First-principles data

At the r2SCAN+U level, monoclinic La1 Ni3 O6 (space group C2/m) shows a mass density of 5.59 g/cc and a ΔE vs. competing phases of 88 meV per atom.